GGA-PBE gives monoclinic Ga2PAs (Cm) a hole eff. mass (directional harmonic avg.) of 0.130 m₀. rev-vdW-DF2 predicts that CaTl2C2 (P-3m1) has a V/N of 18.0 Å3/atom.